Simulation summary

Compound  Symmetry  Case  Functional  E_vac − E_F [eV]
titanium monosilicide  Cmmm, no. 65  (010) face, 16.4 Å thick  DFT (LDA)  3.84